DFT results

When the W_{Mo} defect in TiV₂MoN₄ in No. 156 (on 1 of 4 sublattice sites) is calculated with HSE06, the D(E) averaged from about 0.4 eV below to about 0.4 eV above EF is 0.251 states/eV per atom.